DFT results

indium(III) arsenide (InAs) [#156], biaxially strained by +2% in the (0001) plane by PBEsol → cell parameter a 4.382 Å, length of lattice vector c 6.977 Å
rock-salt hafnium monocarbide by PBE → cell parameter a 4.647 Å, mass per unit volume 12.61 g/cm^3, mean nearest-neighbor separation 2.324 Å, shortest nearest-neighbor distance 2.324 Å [measured: a = 4.64 Å, density 12.6 g/cm³ (theoretical density)]
CuAu-ordered Ga2PAs [#115], tellurium replacing arsenic (Te_{As}), 1/8 substitution by PBEsol → cell parameter a 3.956 Å, length of lattice vector c 5.582 Å, avg. dopant–NN distance (4 neighbors) 2.664 Å, relative change in volume per atom 2.362 %
strontium gold arsenide (SrAuAs) [#194] by PBE → cell parameter a 4.523 Å, length of lattice vector c 8.598 Å, mass per unit volume 7.839 g/cm^3, mean nearest-neighbor separation 2.868 Å, average nearest-neighbor distance around Au (CN = 3) 2.611 Å
Mg3S2Se [#164], arsenic replacing selenium (As_{Se}), 1/4 substitution by LDA → cell parameter a 3.668 Å, length of lattice vector c 9.178 Å, avg. dopant–NN distance (6 neighbors) 2.669 Å, relative change in volume per atom 0.136 %
HfTiSSe3 [#156] by PBE+D3(BJ) → cell parameter a 3.577 Å, length of lattice vector c 11.75 Å
Ga3AlN3P [#156], sulfur replacing nitrogen (S_{N}) (next to 1 Al and 3 Ga), 1/12 substitution by PBEsol → cell parameter a 3.366 Å, length of lattice vector c 11.10 Å, avg. dopant–NN distance (4 neighbors) 2.306 Å, relative change in volume per atom 4.621 %
BeHgZn2Te4 [Pmm2], As substituting for Te (next to 2 Be and 2 Hg), 1 in 16 by PBEsol → cell parameter a 4.230 Å, unit-cell parameter b 4.221 Å, length of lattice vector c 12.28 Å, avg. dopant–NN distance (4 neighbors) 2.414 Å, relative change in volume per atom -1.793 %